Calculations on Cu3 La3 Pd2 (Cmcm) with r2SCAN meta-GGA yield a Cu 3d electron count per atom (filled states) of 9.7 and an E<sub>F</sub>-referenced center of mass of the occupied Cu 3d partial DOS of -3.02 eV.